Simulation summary

With r2SCAN+rVV10//rev-vdW-DF2, we obtain for the reaction AlH3(N(CH3)3)* → AlH2(N(CH3)3)* + H* on Al-terminated RuAl(100) precovered with 2.5 Me-amd per nm² (1.61 nm² cell, Me-amd: N,N'-dimethylacetamidinate) (remark: the same calculation in rev-vdW-DF2 missed its lab check on clean surfaces' barriers) an ETS − EIS, with the adsorbed reactant as initial state of 0.90 eV.